DFT results

compound; space group; case; functional; remark; result
Cs2Cu2SnS4; Fddd; -; r²SCAN; -; total magnetic moment per atom 0.00 Bohr magnetons per atom
rhombohedral Zr₆SiBr₁₂; R-3; -; r2SCAN+rVV10; -; volume per atom 27.2 Å^3/atom
rock-salt SrO; -; -; DD-r2SCANH with spin-orbit coupling; -; lowest direct band-to-band transition energy minus band gap in DD-r2SCANH 0.08 eV
tetragonal Cu₁₂Ni₄Tb₇CsSi₁₄Sb₂; P4mm; -; r²SCAN; -; bulk modulus B 91 GPa
monoclinic ReMnO₅; P2₁/c; -; r²SCAN; -; bulk modulus B 92 GPa
monoclinic Ra₂P₂S₆; P2₁/c; -; r2SCAN+rVV10; -; "G 15 GPa; Young's modulus 38 GPa"
Pb19Ti6RuO14I36; P3; -; r²SCAN; -; total magnetic moment per atom 0.00 Bohr magnetons per atom
monoclinic B₂TeF₆; C2; Hᵢ center; a hydrogen-like model (on r2SCAN+rVV10's band mass); a hydrogen-like estimate; "HSE06 acceptor ionisation energy of the defect, measured from the top of the valence band 0.08 eV; HSE06 trap depth of the deepest defect level, relative to the nearest band edge 0.08 eV"
tetragonal ordered Sr₀.₂₅Ca₀.₇₅Lu₂O₄; P-4m2; -; r²SCAN; -; "G 49 GPa; Young's modulus 130 GPa"
Li3Ba3CuZnGe2SiS12; P1; -; HSE06; -; theoretical VBM–CBM gap 3.47 eV
tetragonal CaGeO₃; I4₁/a; -; HSE06; -; theoretical direct gap Eg^dir 4.65 eV
tetragonal Al₂CsSbTe₂(001); P-4m2; -; r2SCAN+rVV10; -; γ_surf 0.37 J/m²
orthorhombic Ti₂Au₂AgLiO₆; Ama2; -; HSE06; -; "theoretical direct gap Eg^dir 1.99 eV; theoretical band gap including spin-orbit coupling 1.83 eV"
orthorhombic GaNa₃SiO₅; Pna2₁; -; derived from HSE06, and from the study of self-trapping (r2SCAN, with the carrier's self-interaction removed), with any spin-orbit correction; -; theoretical conduction band minimum relative to the small hole polaron level, with any spin-orbit correction to Eg 2.47 eV
NaFe12As6; P-31m; -; r²SCAN; -; volume per atom 15.0 Å^3/atom
orthorhombic Ni₃La₂(010); Cmcm; -; learned potential, on a structure that it relaxed and DFT didn't; -; N adsorption energy from a machine-learned potential (geometry optimized with that potential, not DFT) -1.29 eV
tetragonal AlLa₂O₄; I4/mmm; -; r²SCAN; -; "ρ 6.85 g/cm³; decomposition energy (negative if stable) 105 meV atom⁻¹; E_coh 6.65 eV/atom; electronic DOS g(EF) 0.27 per eV per atom"
trigonal Ga₃BSe₆; P31m; -; r2SCAN+rVV10; -; volume per atom 24.7 Å^3/atom
cubic NbZrBaRbO₆; F-43m; -; LDA; -; bulk modulus B 186 GPa
NbO; Pm-3m; interstitial He; r²SCAN; -; change in the cell's net magnetic moment due to a single helium interstitial 0.00 μ_B
Hf2Pt2SnGe; P-4m2; -; the study of doping limits (r2SCAN+rVV10, against HSE06's band edges); -; "p-type pinning level E_pin − E_VBM -0.73 eV; upper limit of the Fermi level under n-type doping, measured down from the CBM -0.15 eV"
AlF3; Pm-3m; (100) surface; r²SCAN; -; bond length of adsorbed CO 1.117 Å
Cs3AsO; Cm; (010) surface; r²SCAN; -; work function Φ 1.83 eV
tetragonal Os₄CaNa₂P₄; I4/mmm; -; r²SCAN; -; bulk modulus B 88 GPa
Ti4MoB2HTe; I4/mcm; -; r²SCAN; -; total magnetic moment per atom 0.00 Bohr magnetons per atom
rhombohedral IrCa₃O₆; R-3; -; r²SCAN; -; "largest atomic magnetic moment 1.21 μ_B; volume magnetization μ0M 0.00 T; magnetic energy difference ΔE = E_other − EFM (lowest-energy other order) -23 meV per magnetic atom"
hexagonal V₂Zr₃Si₃C(10-10); P6₃/mcm; -; PBEsol; -; work function Φ 4.89 eV
MnIn31As31Se; R3m; -; r2SCAN+rVV10; -; "ρ 5.57 g/cm³; decomposition energy (negative if stable) 9 meV atom⁻¹; E_coh 3.23 eV/atom; electronic DOS g(EF) 0.00 per eV per atom"
hexagonal Ni₄SrB; P6/mmm; -; r²SCAN; -; "G 59 GPa; Young's modulus 155 GPa"
tetragonal PdFe₃; P4/nmm; -; r²SCAN; -; bulk modulus B 174 GPa
Sc4NiSi8; Pmm2; -; r²SCAN; -; bulk modulus B 99 GPa
monoclinic ordered Lu₆Zr₅Ge₀.₅Si₀.₅O₂₁(011); Cm; -; r²SCAN; -; γ_surf 1.23 J/m²